Calculated properties

DFT (r2SCAN) predicts that the YAlO3 (10-14) surface (R-3c) has a specific surface energy of 1.49 J m⁻².
DFT (r2SCAN) predicts that the ScIn2GaO6 (01-15) surface (R3) has a specific surface energy of 1.54 J m⁻².
DFT (r2SCAN) gives the MnB2 (101) surface (Pnma) a specific surface energy of 2.23 J m⁻².
DFT (r2SCAN) predicts that the FeCoSi2 (201) surface (P21) has a specific surface energy of 2.37 J m⁻².
DFT (r2SCAN) predicts that the hexagonal Ta2N (10-11) surface (P-31m) has a specific surface energy of 2.94 J m⁻².
DFT (r2SCAN) predicts that the Li3Ti3V5Co8Si8 (20-25) surface (R3m) (no spin) (remark: may be polar) has a specific surface energy of 2.43 J m⁻².
DFT (r2SCAN) predicts that the AgCuZnSiS4 (211) surface (I-4) has a specific surface energy of 0.59 J m⁻².
DFT (r2SCAN) gives the (10-12) surface of Sc2Ti3B2C4 (P63/mmc) a specific surface energy of 2.79 J m⁻².